{"compound": "wurtzite AlN", "space_group": "P63mc", "system": "S on N's site next to a vacancy of N, charge -1, spin 1/2, about C1 symmetry, nucleus: Al with 4 N at 1.86 to 1.90 Å, 6.07 Å from the atom with the most spin", "method": "DD-PBE0 on HSE06 geometries", "remark": "the isotropic part lacks core polarization", "isotropic component of the aluminum-27 hyperfine interaction [MHz]": 24.0, "²⁷Al anisotropic hyperfine constant b (A∥ = a + 2b) [MHz]": 1.59}
{"compound": "θ-Al2O3", "space_group": "C2/m", "system": "Hf on Al's site next to interstitial H, charge +1, spin 1/2, on the Al site with 6 O at a mean 1.93 Å, about Cs symmetry, nucleus: Al with 6 O at 1.88 to 2.00 Å, 4.75 Å from the atom with the most spin", "method": "PBEsol on HSE06 geometries", "remark": "this charge is never the stable one; the isotropic part lacks core polarization", "isotropic component of the aluminum-27 hyperfine interaction [MHz]": 28.0, "²⁷Al anisotropic hyperfine constant b (A∥ = a + 2b) [MHz]": 1.26}